| Formula | Symmetry | Functional | Result |
|---|---|---|---|
| PbTiF6 | R-3m | r²SCAN | hole mass (in the ab plane) 8.7 m_e; hole mass (along c) 0.92 m_e |
| C$_{10}$H$_{22}$N$_4$O$_8$ | P1, #1 | r2SCAN+rVV10 | hole mass (at 5° from a) 17 m_e |
| Ba$_5$AlRh$_2$O$_{11}$ | Pnma, #62 | r²SCAN | hole mass (along b) 3.8 m_e; hole mass (along c) 5.1 m_e; hole mass (along a) 6.0 m_e |
| Na$_5$NdW$_4$O$_{16}$ | I4$_1$/a, #88 | r²SCAN | hole mass (in the ab plane) 15 m_e; hole mass (along c) 10 m_e |
| RbLiPuS$_3$ | P2$_1$/m, #11 | r2SCAN+rVV10 | hole mass (along b) 0.39 m_e; hole mass (at 2° from [101]) 8.2 m_e |
| RbNaNpCl$_6$ | P$\bar{3}$1c, #163 | r2SCAN+rVV10 | hole mass (along c) 44 m_e |
| Cs$_2$AcScSe$_4$ | P2/m, #10 | r2SCAN+rVV10 | hole mass (at 6° from a) 0.41 m_e; hole mass (along b) 1.1 m_e; hole mass (at 6° from the normal to the ab plane) 3.5 m_e |
| Ca$_6$AsP$_2$Br$_3$ | C2/m, #12 | r2SCAN+rVV10 | hole mass (along b) 1.7 m_e; hole mass (along a) 1.7 m_e; hole mass (normal to the ab plane) 3.2 m_e |
| Gd$_2$H$_4$Se | R$\bar{3}$m, #166 | r²SCAN | hole mass (in the ab plane) 0.18 m_e; hole mass (along c) 3.3 m_e |
| BaAgSb | R3m | r2SCAN+rVV10 | hole mass (in the ab plane) 0.19 m_e; hole mass (along c) 1.5 m_e |
| LaO(NO$_3$) | Pmmn, #59 | r²SCAN | hole mass (along b) 0.87 m_e; hole mass (along c) 9.8 m_e; hole mass (along a) 11 m_e |
| Nb$_3$SeCl$_7$ | P3m1, #156 | r2SCAN+rVV10 | hole mass (in the ab plane) 7.8 m_e; hole mass (along c) 9.7 m_e |
| Sb$_4$O$_5$Br$_2$ | P2$_1$/c, #14 | r²SCAN | hole mass (along b) 0.59 m_e; hole mass (at 6° from a) 0.64 m_e; hole mass (at 6° from the normal to the ab plane) 0.95 m_e |
| C15H10Cl2O | P-1 | r2SCAN+rVV10 | hole mass (at 15° from [1−1−1]) 1.6 m_e; hole mass (at 27° from [110]) 14 m_e; hole mass (at 28° from the normal to the bc plane) 39 m_e |
| CsAgAl$_2$Cl$_8$ | P$\bar{3}$, #147 | r2SCAN+rVV10 | hole mass (in the ab plane) 6.0 m_e; hole mass (along c) 23 m_e |
| ordered Cs$_{0.5}$Li$_{0.5}$CuI$_2$ | I222, #23 | r2SCAN+rVV10 | hole mass (along b) 1.3 m_e; hole mass (along c) 1.7 m_e; hole mass (along a) 3.7 m_e |
| Bi$_3$InO$_6$ | R$\bar{3}$, #148 | r²SCAN | hole mass (in the ab plane) 2.8 m_e; hole mass (along c) 7.2 m_e |
| Sc2AlF9 | P-3m1 | r²SCAN | hole mass (in the ab plane) 3.8 m_e; hole mass (along c) 4.0 m_e |
| RbPbBiO$_3$ | P2$_1$/m, #11 | r²SCAN | hole mass (at 2° from a) 0.97 m_e; hole mass (along b) 6.5 m_e; hole mass (at 2° from the normal to the ab plane) 7.5 m_e |
| Tl$_2$NbOF$_5$ | I4mm, #107 | r2SCAN+rVV10 | hole mass (in the ab plane) 0.72 m_e; hole mass (along c) 2.1 m_e |
| Bi$_2$CuMnO$_6$ | C2, #5 | r2SCAN+U | hole mass (at 4° from c) 1.0 m_e; hole mass (along b) 1.1 m_e; hole mass (at 4° from the normal to the bc plane) 2.3 m_e |
| NpCl$_4$ | C2/m, #12 | r2SCAN+rVV10 | hole mass (along b) 4.1 m_e; hole mass (at 14° from a) 6.5 m_e; hole mass (at 14° from the normal to the ab plane) 18 m_e |
| BaInF5 | P21/c | r²SCAN | hole mass (along b) 18 m_e; hole mass (along c) 24 m_e |
| ZnSn$_2$O$_2$(PO$_4$)$_2$ | Fdd2, #43 | r²SCAN | hole mass (along c) 8.0 m_e; hole mass (along a) 13 m_e; hole mass (along b) 39 m_e |
| AsBr6Li2Na | R3, No. 146 | r2SCAN+rVV10 | hole mass (in the ab plane) 2.6 m_e; hole mass (along c) 4.1 m_e |
| Cs$_6$CaCl$_8$ | R$\bar{3}$, #148 | r2SCAN+rVV10 | hole mass (in the ab plane) 7.3 m_e; hole mass (along c) 23 m_e |
| Ag$_2$InAsSe$_4$ | P1, #1 | r2SCAN+rVV10 | hole mass (at 4° from a) 0.26 m_e; hole mass (at 13° from the normal to the ab plane) 0.87 m_e; hole mass (at 5° from the normal to the ac plane) 1.4 m_e |
| LaTmS$_3$ | Pnma, #62 | r²SCAN | hole mass (along a) 1.1 m_e; hole mass (along b) 1.5 m_e; hole mass (along c) 2.9 m_e |
| C$_6$H$_3$Li$_2$N$_3$O$_7$ | P2$_1$, #4 | r2SCAN+rVV10 | hole mass (along a) 3.2 m_e; hole mass (along b) 49 m_e |
| K4MgCl6 | R-3c | r2SCAN+rVV10 | hole mass (in the ab plane) 14 m_e; hole mass (along c) 30 m_e |
| Tm(OH)$_2$Br | P2$_1$/m, #11 | r2SCAN+rVV10 | hole mass (at 5° from a) 0.88 m_e; hole mass (along b) 3.0 m_e; hole mass (at 5° from the normal to the ab plane) 6.4 m_e |
| ordered Ba$_3$Sb$_{1.5}$P$_{0.5}$ | P2$_1$/c, #14 | r2SCAN+rVV10 | hole mass (along b) 2.6 m_e; hole mass (at 5° from a) 3.4 m_e; hole mass (at 5° from the normal to the ab plane) 4.1 m_e |